Computed values

Within HSEsol, Fe₉Al₂Ga intermetallic in C2/c, #15 is found to have a calculated energy band gap of 0.00 eV.
Within HSE06, trigonal lithium metaniobate is found to have a calculated energy band gap of 4.97 eV. As measured, it has a band gap of 4.0 eV (trigonal).
Within HSE06+D3(BJ), Hf₂Ta₂S₅Se₃ in P3m1, #156 (3 GPa) is found to have a calculated energy band gap of 0.00 eV.
Within HSE06, Ba₃Be₃As₂PH₃ in R3, #146 is found to have a calculated energy band gap of 2.11 eV.
Within revM11, K₃TaSeTe₃ in R3m, #160 (+0.5% uniaxial strain parallel to [0001]) is found to have a calculated energy band gap of 6.28 eV.
Within MS-PBEl, Mg2CdY3Cu3 in Amm2 (-2.25% biaxial strain in the (001) plane, other dimensions held) is found to have a calculated energy band gap of 0.00 eV.
Within DD-r2SCANH, carbon diselenide in P4₂/mnm, #136 is found to have a calculated energy band gap of 4.48 eV.
Cu₃AuS₂ (copper gold sulfide) in R32, #155 (+1.5% uniaxial strain parallel to [0001]) was studied in mBJ, where its calculated energy band gap equals 1.51 eV.